GGA-PBE gives the KMnP(100) surface [#129] (7.6 Å film) (remark: not the ground state) a magnetic moment per atom of 0.79 Bohr magnetons per atom.

PET-OMat-S+D3(BJ) (machine-learned potential) predicts that the Cd2MgSe3(100) surface [#119] (4.3 Å film) has a γ_surf of 0.45 J m⁻².

HSE06+D3(BJ) gives ThO2 [#139] (under -2% of biaxial strain in the (001) plane) a computed largest gap near EF of 6.117 eV and a computed occupied-unoccupied gap of 6.117 eV. In the lab, unstrained ThO2 (Fm-3m) shows a band gap of 5.5 eV (approximate).

PBE+D3(BJ) gives a sheet of WSSe [R3m] (2 layers) (remark: doubtful) an ionization potential of 5.60 eV.